At the B3LYP-D4/C-PCM with no outer waters level, aqueous [Hf(H3SiO4)2(OH)3(H2O)]⁻ (octahedral, singlet, ligand bound by 2 O, protonated at O ×6; ligand, in any protonation state: silicate) shows a shortest Hf–O(ligand) bond length of 2.049 Å, a longest Hf–O_lig bond length of 2.088 Å, a shortest distance from Hf to a coordinated hydroxide oxygen of 2.050 Å, a longest Hf–OH bond length of 2.104 Å and a Hf–Ow bond distance of 2.318 Å.